## orthorhombic lanthanum sulfide iodide (#61)
r2SCAN meta-GGA results
magnetization M: 0.0 μ_B/atom

## orthorhombic Zr2IBr2Cl3 (#38)
r2SCAN meta-GGA results
magnetization M: 0.0 μ_B/atom

## tetragonal Fr2Rb2OBr2 (#139)
r2SCAN meta-GGA results
magnetization M: 0.0 μ_B/atom

## rhombohedral Rb3Bi2Br9 (#146)
r2SCAN+rVV10 results
magnetization M: 0.0 μ_B/atom

## monoclinic LiCuMnS2 (#10)
r2SCAN meta-GGA results
magnetization M: 0.0 μ_B/atom

## tetragonal SrAg2SiS4 (#121)
r2SCAN+rVV10 results
magnetization M: 0.0 μ_B/atom

## tetragonal Tl5Te3 (#140)
r2SCAN+rVV10 results
magnetization M: 0.0 μ_B/atom

## monoclinic CaPt(CN)2 (#11)
r2SCAN meta-GGA results
magnetization M: 0.0 μ_B/atom